Simulation summary

Calculations on Zr3TiSe8 in R-3m with rVV10 yield a D(E) averaged from about 0.4 eV below to about 0.4 eV above E_F of 0.200 states/eV per atom, a Voigt–Reuss–Hill shear modulus of 13.80 GPa, a Young's modulus E in the Hill approximation of 36.42 GPa, an elastic stiffness c11 of 100.5 GPa, an elastic stiffness c12 of 23.80 GPa and an elastic stiffness c13 of 12.45 GPa. With hybrid DFT (HSE06), we obtain for neutral antisite Zr on the Pt sublattice (Zr_Pt) (next to 4 Pt, 7 Zn and 1 Zr) in ZrPt6Zn5 in C2/m, no. 12 (36-atom simulation cell) a D(E) averaged from about 0.4 eV below to about 0.4 eV above E_F of 0.241 states/eV per atom. Calculations on Zr3S2Te3Se in P1, no. 1 with rev-vdW-DF2 yield a D(E) averaged from about 0.4 eV below to about 0.4 eV above E_F of 0.237 states/eV per atom and an energy relative to the composition-weighted average of Zr3S2Se4 and Zr3S2Te4 in their R3 forms of 6.357 meV/atom. Calculations on a substitutional Bi impurity at the Si site (Bi_Si) (next to 6 Pt and 3 Zr) in Zr3Pt4Si4 in C2/m, no. 12 (1 of 12 replaced) with HSEsol yield a D(E) averaged from about 0.4 eV below to about 0.4 eV above E_F of 0.275 states/eV per atom.